Computed values

Compound & Space group & Case & Method & Remark & Result \\
\hline
Sr3Cr2O8 & R-3m & (0001) surface, ending in Sr over 3 O & r2SCAN & - & sphere-integrated magnetic moment of the topmost chromium atoms 0.65 Bohr magnetons \\
C$_{6}$H$_{8}$Cl$_{2}$CuN$_{2}$ & C2/m, monoclinic & (2 0 $\bar{1}$) face, terminated by Cl over 2 H & r²SCAN+rVV10 & - & sphere-integrated magnetic moment of the topmost copper atoms 0.58 Bohr magnetons \\
CuSeO$_{3}$ & P$\bar{1}$, triclinic & (0 0 1) face, terminated by a half-occupied layer of Cu over SeO & r2SCAN & - & sphere-integrated magnetic moment of the topmost copper atoms 0.62 Bohr magnetons \\
Mg$_{2}$V$_{3}$O$_{8}$ & C2/m, monoclinic & (1 0 0) face, terminated by Mg over 2 O & r²SCAN+U & - & sphere-integrated magnetic moment of the topmost vanadium atoms 0.76 Bohr magnetons \\
BaCo$_{2}$(PO$_{4}$)$_{2}$ & R$\bar{3}$, rhombohedral & (0001) face, terminated by a half-occupied layer of Ba over O & r²SCAN+U & - & sphere-integrated magnetic moment of the topmost cobalt atoms 2.62 Bohr magnetons \\
RbGdTe$_{4}$ & P4/nbm, tetragonal & (1 0 0) face, terminated by 2 Te over RbGd & r²SCAN+rVV10 & - & sphere-integrated magnetic moment of the topmost gadolinium atoms 7.06 Bohr magnetons \\
Mn$_{2}$Au & I4/mmm, tetragonal & (1 0 1) face, terminated by Mn over Au & r2SCAN & - & sphere-integrated magnetic moment of the topmost manganese atoms 4.29 Bohr magnetons \\
galaxite (MnAl$_{2}$O$_{4}$) & - & (1 1 0) face, terminated by a half-occupied layer of Al over O & r²SCAN+U & - & sphere-integrated magnetic moment of the topmost manganese atoms 4.05 Bohr magnetons \\
Sr2InOsO6 & P21/c & (010) surface, ending in O over O & r2SCAN & - & sphere-integrated magnetic moment of the topmost osmium atoms 0.58 Bohr magnetons \\
CaCoN$_{3}$ & C2/m, monoclinic & (0 1 0) face, terminated by CaCoN$_{3}$ over CaCoN$_{3}$ & r2SCAN & - & sphere-integrated magnetic moment of the topmost cobalt atoms 1.02 Bohr magnetons \\
ZnRuO4 & P2/c & (110) surface, ending in 2 O over ZnRu & r2SCAN & - & sphere-integrated magnetic moment of the topmost ruthenium atoms 0.37 Bohr magnetons \\
Mn$_{3}$Si & Pmmn, orthorhombic & (0 1 0) face, terminated by a half-occupied layer of Mn over MnSi & r2SCAN & - & sphere-integrated magnetic moment of the topmost manganese atoms 3.93 Bohr magnetons \\
NiInGaF$_{6}$ & P312, trigonal & (11$\bar{2}$0) face, terminated by F over F & r²SCAN+U & - & sphere-integrated magnetic moment of the topmost nickel atoms 1.68 Bohr magnetons \\
ThCr2Si2-type BaCo$_{2}$As$_{2}$ & - & (1 0 3) face, terminated by Co over As & r2SCAN & - & sphere-integrated magnetic moment of the topmost cobalt atoms 1.70 Bohr magnetons \\
U$_{2}$Co$_{2}$Al & P4/mbm, tetragonal & (1 1 0) face, terminated by a half-occupied layer of U$_{2}$Co$_{2}$ over Co & r2SCAN & - & sphere-integrated magnetic moment of the topmost cobalt atoms 1.15 Bohr magnetons; sphere-integrated magnetic moment of the topmost uranium atoms 1.97 Bohr magnetons \\
BiMnO(AsO4) & P-1 & (001) surface, ending in O over As & r²SCAN+U & - & sphere-integrated magnetic moment of the topmost manganese atoms 4.16 Bohr magnetons \\
C$_{2}$H$_{10}$F$_{10}$N$_{2}$Np$_{2}$ & C2/c, monoclinic & (1 0 $\bar{1}$) face, terminated by F (out of H$_{2}$F) over F, 2 H (out of H$_{2}$F) and F & r²SCAN+rVV10 & - & sphere-integrated magnetic moment of the topmost neptunium atoms 2.49 Bohr magnetons \\
Hf$_{2}$MoO$_{6}$ & P$\bar{1}$, triclinic & (0 1 0) face, terminated by Hf over O & r²SCAN+U & - & sphere-integrated magnetic moment of the topmost molybdenum atoms 0.99 Bohr magnetons \\
Li$_{2}$CuO$_{2}$ & Immm, orthorhombic & (1 0 3) face, terminated by Li over O & r2SCAN & - & sphere-integrated magnetic moment of the topmost copper atoms 0.54 Bohr magnetons \\
Ba2LaCo2TaO8 & P4/mmm & (001) surface, ending in half a plane of La over 2 O & r2SCAN & The ionisation energy lies outside the usual range, so it may be wrong & sphere-integrated magnetic moment of the topmost cobalt atoms 2.43 Bohr magnetons \\
rock-salt VN & Fm-3m & (210) surface, ending in VN over VN & r2SCAN & - & sphere-integrated magnetic moment of the topmost vanadium atoms 0.69 Bohr magnetons \\
CeMnGe & P4/nmm, tetragonal & (0 0 1) face, terminated by Ce over Ge & r2SCAN & - & sphere-integrated magnetic moment of the topmost cerium atoms 1.14 Bohr magnetons; sphere-integrated magnetic moment of the topmost manganese atoms 3.71 Bohr magnetons \\
BaMn$_{3}$(PO$_{4}$)$_{3}$ & Imma, orthorhombic & (1 1 0) face, terminated by a half-occupied layer of Mn over O & r2SCAN & - & sphere-integrated magnetic moment of the topmost manganese atoms 3.88 Bohr magnetons \\
Y$_{3}$CoAlS$_{7}$ & P6$_{3}$, hexagonal & (10$\bar{1}$0) face, terminated by a half-occupied layer of Co over S, S, S, Y, Y, S, AlS, Y, S, S, S, S, Y, AlS, S, Y, Y, S, S, S and 2 Co & r2SCAN & - & sphere-integrated magnetic moment of the topmost cobalt atoms 2.15 Bohr magnetons \\
NiUSe$_{3}$ & Pnma, orthorhombic & (0 1 0) face, terminated by a half-occupied layer of Ni over Se & r2SCAN & - & sphere-integrated magnetic moment of the topmost uranium atoms 2.01 Bohr magnetons \\
MnGa$_{12}$ & Im$\bar{3}$m, cubic & (1 1 0) face, terminated by a half-occupied layer of Ga over 4 Ga & r2SCAN & - & sphere-integrated magnetic moment of the topmost manganese atoms 3.33 Bohr magnetons \\
alpha-Fe$_{6}$Ga$_{5}$ & - & (1 1 0) face, terminated by a half-occupied layer of Fe over FeGa & r2SCAN & - & sphere-integrated magnetic moment of the topmost iron atoms 2.92 Bohr magnetons \\
Sr3MgIrO6 & R-3c & (11-20) surface, ending in 2 Sr over 2 O & r2SCAN & - & sphere-integrated magnetic moment of the topmost iridium atoms 0.46 Bohr magnetons \\
La$_{3}$Mn$_{4}$Sn$_{4}$ & Immm, orthorhombic & (0 0 1) face, terminated by a half-occupied layer of LaSn$_{2}$ over La & r2SCAN & - & sphere-integrated magnetic moment of the topmost manganese atoms 4.12 Bohr magnetons \\
YMg2Co & P-1 & (010) surface, ending in Y over MgCo & r2SCAN & - & sphere-integrated magnetic moment of the topmost cobalt atoms 1.28 Bohr magnetons \\
CrB-type YCo & Cmcm & (110) surface, ending in Y over Co & r2SCAN & - & sphere-integrated magnetic moment of the topmost cobalt atoms 1.59 Bohr magnetons \\
hexagonal BaVS3 & P63/mmc & (11-20) surface, ending in S over BaVS & r2SCAN & - & sphere-integrated magnetic moment of the topmost vanadium atoms 0.91 Bohr magnetons \\